Computed values

half-Heusler TiRhSb in F-43m, (110) surface, 8.6 Å film | r2SCAN | ionization energy: 4.35 eV
TiAl3-type Pd3In in No. 139, Ag-on-Pd substitution (site 1 of 2), 1/24 substitution | r2SCAN | substitution energy: 0.21 eV